| Formula | Symmetry | Case | Functional | Remark | Calculated E$_{gap}$ [eV] |
|---|---|---|---|---|---|
| HfZr$_5$S$_2$Se$_{10}$ | P1 | - | B3LYP | - | 1.53 |
| BaLa$_8$Ir$_4$(1 1 0) surface | C2/m | 12.3 Å thick film | r²SCAN | - | 0.00 |
| ZrMoGe(0 0 1) surface | Pnma | 4.1 Å thick film | r²SCAN | - | 0.00 |
| BaMgGa$_4$ | P6/mmm | - | HSE | - | 0.00 |
| MgZrTiO$_5$(0 0 1) surface | C2/m | 10.2 Å thick film | GGA-PBEsol | - | 1.96 |
| WSi$_2$C$_3$ | - | (010) slab, ≈14-Å-thick layer with the outermost C substituted by Ge, indices in the ordered crystal's lattice basis | vdW-DF3-opt1 | - | 0.00 |
| V$_7$Ir | Im$\bar{3}$m | - | HSE | - | 0.00 |
| PbSnSSe | C2/m | - | HSE | - | 0.24 |
| Pd$_6$CuAl$_2$(1 0 0) surface | Fmmm | 8.0 Å thick film | HSE | - | 0.00 |
| Hf4ZrSe10 | C2/m | sheet, 2 layers | HSE06+D3 | - | 1.19 |
| Cs$_2$Rb$_2$Ag$_3$AuS$_2$Se$_2$ | P1 | - | GGA-PBEsol | doubtful: it relaxed to a cell whose proportions differ from the given one's by over 8% | 1.66 |
| LaAuIn | - | (001) slab, ≈12-Å-thick layer with the outermost La substituted by Sr, indices in the ordered crystal's lattice basis | HISS+SOC | - | 0.00 |